Computed values

ordered In<sub>0.8</sub>Ga<sub>0.2</sub>P (Cm, monoclinic), neutral In on the P site (site 1 of 5), calculated in a cell of 30 atoms by HSE06+D3(BJ)-ATM => theoretical gap between filled and empty levels 0.000 eV
ordered In<sub>0.5</sub>Ga<sub>0.5</sub>Sb (P3m1, trigonal), (11-20)-oriented surface, thickness t = 4.5 Å by LDA => electron affinity 3.77 eV
hexagonal close-packed Ru, (10-10)-oriented surface, thickness t = 7.0 Å by PBEsol => surface energy 3.36 J/m²
NbTiO<sub>4</sub> (I-4m2, tetragonal), (100)-oriented surface, thickness t = 3.9 Å by PBE => work function 3.96 eV
Mg<sub>4</sub>Ge<sub>2</sub>SnSiN<sub>8</sub> (P1, triclinic) by PBE => density 4.243 g/cm³, mean distance to the nearest neighbour 1.905 Å, lattice constant a 5.235 Å, lattice constant b 5.603 Å, lattice constant c 6.690 Å, mean distance from Si to its 4 nearest neighbours 1.772 Å
Ti<sub>2</sub>HfWO<sub>8</sub> (P2, monoclinic) by PBEsol => net magnetic moment 0.12 μB per atom
Cd5ZnS3Se3 (P3m1), Sb substituting for S (next to 4 Cd), 1 in 9 by PBE (remark: doubtful: it includes the strain energy of another functional's geometry) => substitution energy 2.40 eV
ZnGaInO<sub>4</sub> (R3m, rhombohedral), (11-20)-oriented surface, thickness t = 6.7 Å by PBEsol => electron affinity 5.01 eV
SnZr<sub>2</sub>HfO<sub>8</sub> (P-42m, tetragonal) by SevenNet-0 (machine-learned potential) => formation energy -2.94 eV per atom
ordered Zr<sub>0.5</sub>Ti<sub>0.5</sub>Se<sub>2</sub> (P2/m, monoclinic), nanosheet, 3L by LDA => cleavage energy 0.28 J/m²
Ni<sub>2</sub>Co (P-3m1, trigonal) by PET-OMat-S (machine-learned potential) => volume 10.8 Å³ per atom
In3Ga3Se4Te2 (Cm), sheet, 1 layer by revPBE+D3(BJ) (remark: doubtful) => ionization potential 5.48 eV